{"compound": "pyrochlore Sm₂Sn₂O₇", "system": "temperature: 300, grain: 20, mass of: Sm, mass: 30.0", "method": "Boltzmann equation in the hybrid HSE06, with Sm's mass set to 30", "average κL at 300 K (HSE06 BTE, one element's mass modified) [W m⁻¹ K⁻¹]": 6.06, "lattice thermal conductivity along the most conductive direction at 300 K from the Boltzmann transport equation (HSE06, atomic mass of one element changed) [W m⁻¹ K⁻¹]": 6.06, "smallest principal value of the HSE06 BTE lattice thermal conductivity tensor at 300 K with the mass of one element artificially altered [W m⁻¹ K⁻¹]": 6.06, "lattice thermal conductivity anisotropy ratio κ_max/κ_min at 300 K (BTE, HSE06, one element's mass changed)": 1.00, "isotopically pure κ_lat at 300 K (orientational average, phonon BTE, HSE06, mass substitution on one element) [W m⁻¹ K⁻¹]": 6.09, "mean relative phonon linewidth at 300 K (BTE, HSE06, one element's mass changed) [%]": 3.04}
{"compound": "MgCdSi₂As₄", "space_group": "I4̄, No. 82", "system": "temperature: 300, mass of: Cd, mass: 24.3", "method": "Boltzmann equation in the hybrid HSE06, with Cd's mass set to 24.3", "average κL at 300 K (HSE06 BTE, one element's mass modified) [W m⁻¹ K⁻¹]": 19.31, "lattice thermal conductivity along the most conductive direction at 300 K from the Boltzmann transport equation (HSE06, atomic mass of one element changed) [W m⁻¹ K⁻¹]": 19.34, "smallest principal value of the HSE06 BTE lattice thermal conductivity tensor at 300 K with the mass of one element artificially altered [W m⁻¹ K⁻¹]": 19.24, "lattice thermal conductivity anisotropy ratio κ_max/κ_min at 300 K (BTE, HSE06, one element's mass changed)": 1.00, "isotopically pure κ_lat at 300 K (orientational average, phonon BTE, HSE06, mass substitution on one element) [W m⁻¹ K⁻¹]": 19.47, "mean relative phonon linewidth at 300 K (BTE, HSE06, one element's mass changed) [%]": 0.58}
{"compound": "MgAu₂O₄", "space_group": "I4₁/amd, No. 141", "system": "temperature: 300, mass of: Au, mass: 63.5", "method": "Boltzmann equation in the hybrid HSE06, with Au's mass set to 63.5", "average κL at 300 K (HSE06 BTE, one element's mass modified) [W m⁻¹ K⁻¹]": 30.40, "lattice thermal conductivity along the most conductive direction at 300 K from the Boltzmann transport equation (HSE06, atomic mass of one element changed) [W m⁻¹ K⁻¹]": 42.70, "smallest principal value of the HSE06 BTE lattice thermal conductivity tensor at 300 K with the mass of one element artificially altered [W m⁻¹ K⁻¹]": 5.81, "lattice thermal conductivity anisotropy ratio κ_max/κ_min at 300 K (BTE, HSE06, one element's mass changed)": 7.34, "isotopically pure κ_lat at 300 K (orientational average, phonon BTE, HSE06, mass substitution on one element) [W m⁻¹ K⁻¹]": 30.56, "mean relative phonon linewidth at 300 K (BTE, HSE06, one element's mass changed) [%]": 0.96}
{"compound": "ordered Mg₀.₂₅Cd₀.₇₅Se", "space_group": "P4̄3m, No. 215", "system": "temperature: 300, mass of: Mg, mass: 112.4", "method": "Boltzmann equation in the hybrid HSE06, with Mg's mass set to 112.4", "average κL at 300 K (HSE06 BTE, one element's mass modified) [W m⁻¹ K⁻¹]": 9.55, "lattice thermal conductivity along the most conductive direction at 300 K from the Boltzmann transport equation (HSE06, atomic mass of one element changed) [W m⁻¹ K⁻¹]": 9.55, "smallest principal value of the HSE06 BTE lattice thermal conductivity tensor at 300 K with the mass of one element artificially altered [W m⁻¹ K⁻¹]": 9.55, "lattice thermal conductivity anisotropy ratio κ_max/κ_min at 300 K (BTE, HSE06, one element's mass changed)": 1.00, "isotopically pure κ_lat at 300 K (orientational average, phonon BTE, HSE06, mass substitution on one element) [W m⁻¹ K⁻¹]": 9.79, "mean relative phonon linewidth at 300 K (BTE, HSE06, one element's mass changed) [%]": 2.40}